Calculated properties

SiO₂(101) (α-cristobalite, 4.9 single silanols/nm²), band of the Si-O stretch of O bonded to B and Si (mixed with the B-O stretch of OH bonded to B and Hf; one mode per cell) at the reacting site after the step B-O-H* + HfCl4 → B-O-HfCl3* + HCl (earlier: BCl3 binds at O-H and loses Cl as HCl, then H2O replaces the grafted group's Cl with OH, releasing HCl (twice)), simulation cell of 1.6 nm² by r2SCAN+rVV10 (remark: the product may have lower forms) -> mean bond length ⟨r⟩ of the stretching bonds 1.619 Å, Cartesian interatomic force constant along the bond 25.4 eV/Å², share of the assigned vibration in the band 35 %